DFT results

| compound | symmetry | system | theory | remark | lowest zone-center optical phonon frequency (negative if imaginary) [cm-1] |
|---|---|---|---|---|---|
| carbon | - | free-standing 2D crystal, biaxial in-plane strain ε = +2.4% | LDA | - | 840.2 |
| CdCaO2 | P4/mmm, no. 123 | biaxial ε∥ = +1.2%, (001) plane | PBE | - | 123.9 |
| Cd2Mg2Se3Te | P3m1, no. 156 | - | PBE | - | 29.40 |
| ZnPbH4 | P4/mmm, no. 123 | - | MACE-MPA-0 (machine-learned potential) | doubtful: it relaxed to a cell whose proportions differ from the given one's by over 8% | -637.2 |
| rutile (titanium dioxide) | - | +1% biaxial strain parallel to (001), zero out-of-plane strain | PBEsol | doubtful | -58.55 |
| Sn2GeSi | P-4m2 | - | PET-MAD-S 1.6 (machine-learned potential) | - | 54.40 |
| Zn2SeTe | R3m, no. 160 | biaxial ε∥ = -2%, (0001) plane | Stillinger-Weber (force field) | - | 75.90 |
| tetragonal tungsten disilicide | - | biaxial ε∥ = -2.25%, (100) plane | PBE | - | 264.6 |
| NbYN2S | P-6m2, no. 187 | +0.5% uniaxial strain parallel to [0001] | MACE-MPA-0 (machine-learned potential) | - | 58.19 |
| wurtzite cadmium telluride | - | - | LDA | - | 29.20 |
| cubic perovskite MoBaO3 | - | under 4 GPa pressure | PBEsol | - | 144.9 |
| GeSi2 | I-4m2, no. 119 | uniaxial [001] strain of +2%, laterally clamped | Tersoff (force field) | - | 150.2 |